## C2H4O2SSe (space group Pc), at 3 GPa
RS-DDH results
calculated energy gap: 5.12 eV

## Ti4CoCu3 (space group I4mm)
HSE06 hybrid DFT results
calculated energy gap: 0.00 eV

## As₂SeSBr₂ (space group Pm, no. 6)
rev-vdW-DF2 results
calculated energy gap: 1.09 eV

## C4H8N10O8 (space group P-1), at 6 GPa
PBEsol+D3(BJ) results
calculated energy gap: 2.48 eV

## Zr₃PtS₆Se₂ (space group P3m1, no. 156), ε_biax = -1.5% in the (0001) plane
HSE06+D3 results
calculated energy gap: 0.97 eV

## Pb₄Se₃Te (space group P4mm, no. 99)
HSE06 hybrid DFT results
calculated energy gap: 0.56 eV

## Sr₂FeO₃H (space group Immm, no. 71)
PBEsol+DMFT results
calculated energy gap: 1.51 eV

## Ag2CO3 (space group P21/m), +1.5% uniaxial strain along [100], other dimensions held
DD-r2SCANH results
calculated energy gap: 2.57 eV
observed: unstrained Ag2CO3 (monoclinic, P21/m): band gap 2.5 eV

## BaAs₃ (space group P2₁/c, no. 14), lattice parameters set to BaP₃ values
HSE06 hybrid DFT results
calculated energy gap: 1.34 eV

## Y₂S₃ (yttrium(III) sulfide) (space group Fddd, no. 70), lattice parameters set to Sc₂S₃ values
HSE06 hybrid DFT results
calculated energy gap: 1.85 eV
observed: unstrained Y2S3 (monoclinic, P21/m): band gap 2.58 eV

## NaAlS₂ (space group P3̄m1, no. 164)
HSE06 hybrid DFT results
calculated energy gap: 3.72 eV

## Pd₇Al₃ (space group C2/m, no. 12), ε_biax = -1.6% in the (010) plane
DFT (PBEsol) results
calculated energy gap: 0.00 eV